MgZn<sub>4</sub>Se<sub>4</sub>Te (Imm2), (010) surface plane, d<sub>slab</sub> = 8.2 Å by r2SCAN+D4 (remark: doubtful: it includes the strain energy of another functional's geometry) -> γ<sub>surf</sub> 0.49 J/m2
Mg<sub>6</sub>RhAg (I4/mmm), (100) surface plane, d<sub>slab</sub> = 11.4 Å by HSE06 (remark: doubtful: it includes the strain energy of another functional's geometry) -> γ<sub>surf</sub> 0.94 J/m2
Y<sub>3</sub>Ni<sub>2</sub>Si<sub>2</sub> (Immm), (010) surface plane, d<sub>slab</sub> = 4.1 Å by HSE06 (remark: doubtful: it includes the strain energy of another functional's geometry) -> γ<sub>surf</sub> 1.46 J/m2
TaNbC (P3m1), (11-20) surface, 7.8 Å film by optB86b-vdW (remark: doubtful: it includes the strain energy of another functional's geometry) -> γ<sub>surf</sub> 3.57 J/m2